Calculated properties

Crystal	System	Functional	Remark	Activation barrier (from the adsorbed state) [eV]	Transition-state energy (relative to the separated reactants) [eV]
methylated a-SiO2 representing SiOCH, with surface densities of 2.8 nm⁻² for Si-CH3 and 1.4 nm⁻² for OH	reaction C2H3O2* + NH3 → AcOH + NH2* at a full inhibitor layer of acetic acid (bound by AcOH + OH* → C2H3O2* + H2O; 0.7 per nm²), 1.45 nm² supercell	HSE06-D3(BJ)//r²SCAN+rVV10	r2SCAN+rVV10 missed its lab check on layers' densities and losses; a higher saddle may lie on the way; one patch of a glass that a learned potential made; the slab may have a lower form	0.68	0.33
amorphous HfO2 with 6.7 OH per 100 Å² of surface	reaction O-H* + InCp → O-In* + CpH (InCp = (cyclopentadienyl)indium), 1.19 nm² supercell	rev-vdW-DF2//r²SCAN+rVV10	r2SCAN+rVV10 missed its lab check on barriers; one patch of a glass that a learned potential made	0.71	0.00
TiN(111) with F adsorbed at full coverage in the would-be N positions of the next layer	reaction F* + Hf(NEtMe)4 → NEtMe* + HfF(NEtMe)3 (Hf(NEtMe)4 = tetrakis(ethylmethylamido)hafnium), 0.93 nm² supercell	RPBE//r²SCAN+rVV10	r2SCAN+rVV10 missed its lab check on barriers; a higher saddle may lie on the way; a structure isn't fully relaxed; crowded by its periodic images	3.30	3.93